crystal & space group & case & method & CBM depth below vacuum [eV] \\
\hline
IrRuBiBa$_{3}$O$_{9}$ & Cc & (110) surface, terminated by BaBi$_{0.5}$ (out of Ba$_{2}$Bi$_{2}$), with O and 2 O beneath, from the bulk band edges & r2SCAN & 2.73 \\
CdBeGe$_{2}$P$_{4}$ & I$\bar{4}$ & (001) surface, terminated by half a plane of CdGe, with 2 P beneath, from the bulk band edges & HSE06 & 3.00 \\
α-dibismuth trimolybdenum dodecaoxide & - & (001) surface, O-terminated, with Bi (out of BiO), O (out of BiO), O, MoO$_{2}$ and O beneath, from the bulk band edges & HSE06 & 3.92 \\
rubidium tetrathiotungstate & Pnma & (101) surface, Rb-terminated, with 2 S and S beneath, from the bulk band edges & HSE06 & 2.76 \\
InScO$_{3}$ & R$\bar{3}$ & (01$\bar{1}$2) surface, terminated by 2 O, with ScIn beneath, from the bulk band edges & HSE06 & 2.01 \\
Mg$_{5}$TeSe$_{4}$ & I$\bar{4}$m2 & (100) surface, Mg$_{5}$TeSe$_{4}$-terminated, with Mg$_{5}$TeSe$_{4}$ beneath, from the bulk band edges & HSE06 & 3.34 \\
NbKS$_{2}$ & P6$_{3}$/mmc & (0001) surface, terminated by half a plane of K, with S beneath, from the bulk band edges & HSE06 & 0.65 \\
Ba2SnTe2Se2 & P21/m & (10-1) surface, ending in Ba over Te, from the bulk band edges & r2SCAN+rVV10 & 3.22 \\